DFT results

Calculations on Zn2FeAl3O8 [R-3m, rhombohedral] with r2SCAN meta-GGA yield an E_form of -2.58 eV per atom.
Calculations on Cs2CdTe2 [Ibam, orthorhombic] with r2SCAN+rVV10 yield an E_form of -1.09 eV per atom.
With r2SCAN+rVV10, we obtain for YInSe3 [Pnma, orthorhombic] an E_form of -1.36 eV per atom.
Calculations on Co4AlGe3 [R3, rhombohedral] with r2SCAN meta-GGA yield an E_form of -0.16 eV per atom.
With DFT (PBEsol), we obtain for ErCuGe [P63mc, hexagonal] an E_form of -0.73 eV per atom.
Calculations on C6H12O8·H2O [C2/c] with r2SCAN+rVV10 yield an E_form of -0.41 eV per atom.
With r2SCAN+rVV10, we obtain for GdFe5Si3 [P4/mmm, tetragonal] an E_form of -0.38 eV per atom.
Calculations on Gd2Mo3O12 [C2/c] with r2SCAN meta-GGA yield an E_form of -2.70 eV per atom.